First-principles data

According to r2SCAN+U, Ba4Cu6NiO15Y2 (space group Cm) has a volume per atom of 13.3 Å^3/atom.